Simulation summary

At the PBEsol ΔSCF on r2SCAN geometries level, substitutional arsenic on the tellurium site in CdTe (cadmium telluride) (charge -1, atom: Te with 4 Cd at 2.82 to 2.89 Å, 4.6 Å from the defect) (remark: such values missed their lab check, which had only other elements) shows a Te 3d core-level shift (CLS) referenced to the ideal bulk crystal of -0.29 eV.

At the r2SCAN ΔSCF level, a complex of substitutional tellurium on the phosphorus site and substitutional nitrogen on the phosphorus site in GaP (gallium phosphide) (charge +1, atom: Te with 4 Ga at 2.63 to 2.67 Å, part of the defect) (remark: such values missed their lab check, which had only other elements; one k-point can split like atoms by about 0.3 eV) shows a ΔE_B(Te 3d) relative to Te_P (q = +1) of -0.03 eV, an initial-state contribution to the Te 3d core-level shift relative to substitutional Te on the P site in charge state +1 of -0.03 eV and a final-state contribution to the Te 3d core-level shift relative to Te on the P site in charge state +1 of 0.00 eV.